Simulation summary

| Compound | Symmetry | experiment | Method | Remark | Energy of formation [eV per atom] |
|---|---|---|---|---|---|
| tetragonal Ca2MgIn3Zn8 | #115 | - | PBEsol | - | -0.11 |
| rhombohedral CoO8Cl2 | #148 | - | HSE06 | doubtful: it includes the strain energy of another functional's geometry | -0.15 |
| orthorhombic PtNi2B | #63 | - | AM05 | doubtful: it includes the strain energy of another functional's geometry | -0.30 |
| monoclinic TiVNi2SiGe3 | #12 | - | LDA | doubtful: it includes the strain energy of another functional's geometry | -0.31 |
| tetragonal Na2MoWIn4F12 | #139 | - | LDA | doubtful: it includes the strain energy of another functional's geometry | -2.29 |
| Zr4NiGa | P4/mcc | - | HSE06 | - | -0.37 |
| hexagonal LiBa2CuP2 | #187 | - | SevenNet-l3i5 (machine-learned potential) | - | -0.83 |
| MgZn2O3 | P-3m1 | - | r2SCAN+D3(BJ)-ATM | - | -2.05 |
| monoclinic Pb5HgSe6 | #12 | - | BEEF-vdW | doubtful: it includes the strain energy of another functional's geometry | -0.47 |
| monoclinic SrReO3 | #12 | - | r2SCAN | - | -2.38 |
| cubic PtSbAs | #198 | - | r2SCAN | - | -0.56 |
| cubic ScPtPdIn | #216 | - | r2SCAN | - | -0.99 |
| monoclinic Ta3W2Mo | #10 | - | r2SCAN | - | -0.06 |
| Fr2NaFeCl6 | Fm-3m | - | optPBE-vdW | doubtful: it includes the strain energy of another functional's geometry | -1.71 |
| zinc silicate-I | - | formation enthalpy = -1644 kJ/mol | r2SCAN-L | doubtful: it includes the strain energy of another functional's geometry | -2.15 |
| tetragonal Cr3Ni12Zn | #123 | - | r2SCAN | - | -0.01 |
| orthorhombic Cd4S3Se | #31 | - | HSE06 | - | -0.78 |
| orthorhombic SrPd5Bi2 | #71 | - | r2SCAN | - | -0.40 |
| cubic Li8Be4Sn3Ge | #215 | - | LDA | - | -0.23 |
| monoclinic Au3CuIn | #14 | - | PET-MAD-S 1.6 (machine-learned potential) | - | -0.09 |
| cubic MgNbCo2 | #225 | - | PBEsol | - | -0.06 |
| orthorhombic Pt2Ge | #62 | - | SOGGA | doubtful: it includes the strain energy of another functional's geometry | -0.37 |
| monoclinic Ba3PdPt2Mn3Ga3 | #8 | - | r2SCAN | - | -0.57 |
| orthorhombic RuCo4Ni | #38 | - | PBEsol | - | 0.08 |